First-principles data

rhombohedral LiMgH$_3$ in R3c, +2.25% shear strain between [11-20] and [1-100] | r2SCAN meta-GGA | ⟨d$_{NN}$⟩: 1.914 Å | minimum distance from Li to its nearest neighbors: 1.914 Å | d$_{max}$ from Li to its first coordination shell: 2.088 Å
zinc-blende aluminium antimonide | AFQMC | bulk modulus B: 63 GPa; vs experiment: bulk modulus 58.17 GPa